DFT (r2SCAN) predicts that Sc3Pd12Ga [P4/mmm, no. 123] has a plasma frequency ωp of 3.70 eV, a root mean square (RMS) electron velocity on the Fermi surface of 3.44 ×10⁵ m/s, a figure of merit ρ0λ of 14.5 ×10⁻¹⁶ Ω m², an ωp,min of 2.94 eV, an ωp,max of 4.03 eV and a ρλ product along the best axis of 12.7 ×10⁻¹⁶ Ω m².

DFT (r2SCAN) predicts that Rb4KPd3F12 [Im-3m] has an EFG Vzz (Rb) of 1.34 ×10²¹ V/m², a Rb-site field-gradient asymmetry parameter of 0.00, an abs(CQ) for Rb of 4.34 MHz, a highest Rb NQR frequency of 2.17 MHz and an EFG Vzz (K) of 0.00 ×10²¹ V/m².

DFT (r2SCAN) gives Ba3Cu [P4/mmm, no. 123] a R at λ = 450 nm of 44 %, a R at λ = 550 nm of 49 %, a R at λ = 633 nm of 53 % and a R at λ = 650 nm of 53 %.

r²SCAN+SOC predicts that Sr2(CN2)Cl2 [C2/m, no. 12] has a valence-band spin splitting of 0.00 meV, an α (VB spin splitting) of 0.00 eV Å, a spin-orbit-induced spin splitting in the conduction band of 0.00 meV and a SOC-induced spin-splitting parameter α (conduction band) of 0.00 eV Å.

r²SCAN+U gives FeMoO4 [C2, no. 5] a m* of holes at 20° from the normal to (001) of 24 mₑ.

DFT (r2SCAN) gives La3InO6 [Cmc21] a ratio of bulk to shear moduli (K/G) of 2.63, a speed of longitudinal sound waves of 5.33 km s⁻¹, a transverse wave speed cT of 2.68 km s⁻¹, a Debye velocity of 3.00 km s⁻¹, a Debye temperature θD of 351 K and a minimum lattice thermal conductivity κ_min of 0.92 W m-1 K-1.

r²SCAN+rVV10 predicts that Ta2CSb2 [R-3m, no. 166] has a mean atomic volume of 19.6 A^3/atom.

r²SCAN+rVV10 gives BaCuScTe3 [Cmcm, no. 63] a ratio of bulk to shear moduli (K/G) of 1.76, a speed of longitudinal sound waves of 3.64 km s⁻¹, a transverse wave speed cT of 2.07 km s⁻¹, a Debye velocity of 2.30 km s⁻¹, a Debye temperature θD of 223 K and a minimum lattice thermal conductivity κ_min of 0.46 W m-1 K-1.

DFT (r2SCAN) gives ThFe4As12 [Im-3] a highest As NQR frequency of 56.9 MHz.

r²SCAN+rVV10 predicts that BaYAgSe3 [P2_1/m, no. 11] has a ratio of bulk to shear moduli (K/G) of 1.83, a speed of longitudinal sound waves of 3.76 km s⁻¹, a transverse wave speed cT of 2.11 km s⁻¹, a Debye velocity of 2.35 km s⁻¹, a Debye temperature θD of 232 K and a minimum lattice thermal conductivity κ_min of 0.49 W m-1 K-1.

DFT (r2SCAN) gives KHC4O4Cl2 [P1, no. 1] a mean Bader basin volume V_Bader of K of 20.4 Å^3, a mean Bader basin volume V_Bader of H of 1.2 Å^3, a mean Bader basin volume V_Bader of C of 6.9 Å^3, a mean Bader basin volume V_Bader of O of 16.6 Å^3 and a mean Bader basin volume V_Bader of Cl of 29.3 Å^3.

r²SCAN shifted to the HSE06 gap gives LiYCr2O8 [I-4m2, no. 119] a static refractive index n(0) of 2.13, an optical dielectric constant of 4.53, a refractive index at 589 nm of 2.22, a zero-frequency electronic birefringence Δn(0) of 0.121, a Δn(589 nm) of 0.130 and an Abbe's number of 15.

DFT (r2SCAN) gives VNiRhPt [I-4m2] a magnetic moment of 0.00 μ_B/atom.

r²SCAN shifted to the HSE06 gap predicts that RbBeInF6 [P2_1/m, no. 11] has a direct absorption edge (α = 1 μm⁻¹) of 7.66 eV, a calculated onset energy in excess of the band gap Eg of 0.33 eV, a direct absorption edge (α = 10 μm⁻¹) of 7.93 eV, an absorption coefficient at 589 nm from direct transitions of 0.00 per μm and an ideal solar cell efficiency for a 0.5 μm thick absorber with direct absorption only of 0.0 %.

DFT (r2SCAN) gives Sc6Ir5 [Immm, no. 71] a bandgap calculated with spin–orbit coupling (SOC) of 0.00 eV.

DFT (r2SCAN) predicts that NdV2O6(IO3) [Pbcm] has an electron effective mass along the c axis of 1.8 mₑ and an electron effective mass along the a axis of 39 mₑ.